According to DFT (r2SCAN), orthorhombic RuIrGe2 (Pmc21, orthorhombic) has a real relative permittivity (n² − k²) at 633 nm of 15 and an imaginary part of the dielectric function at 633 nm of 15.